First-principles data

| compound | system | functional | remark | vertical transition level relative to the a-In₃GaZn₂O₈ valence band maximum, q = 0 → +1 [eV] | relaxation energy after the vertical transition from charge 0 to +1 [eV] | mass-weighted atomic displacement on charge capture or emission, ΔQ (+1/0) [amu^½ Å] |
|---|---|---|---|---|---|---|
| O-vacancy defect near the interface of an amorphous Al₂O₃ film on amorphous In₃GaZn₂O₈ | 2.1 Å into the amorphous Al2O3 from interface 2, at a site bonded to 2 Al | HSE06 | one site in one model; one charge is only metastable; this method missed its lab check; includes rebonding | 0.90 | 1.52 | 3.5 |